At the hybrid DFT (HSE06) level, the complex formed by C incorporated on the O sublattice and C incorporated on the O sublattice (CO–CO) in monoclinic hafnium oxide (charge +1, spin 1/2, on the O site with 3 Hf at a mean 2.08 Å and the O site with 3 Hf at a mean 2.08 Å, about C1 symmetry, nucleus: O with 4 Hf at 2.15 to 2.26 Å, 2.98 Å from the atom with the most spin) shows a p-orbital spin population in the atom's PAW sphere of 0.013 electrons.
According to hybrid DFT (HSE06), the complex formed by B incorporated on the Si sublattice and C incorporated on the O sublattice (BSi–CO) in alpha-quartz silica (charge 0, spin 1/2, about C1 symmetry, nucleus: O with 2 Si at 1.61 to 1.62 Å, 2.79 Å from the atom with the most spin) has a p-orbital spin population in the atom's PAW sphere of 0.010 electrons.